TiSi2 (Fddd, no. 70), isolated 1.07 nm thick (001) slab, a shortest and c longest, 5 atomic planes, 5.1 ordered Cl adatoms per nm² on the top side, I ∥ [1-10] at 300 K by PBEsol on rescaled r²SCAN geometries (remark: not checked against measurements; for the clean film: functionals differ widely on its moments) => ballistic conductance normalised by that of the bare film for the same transport direction 0.906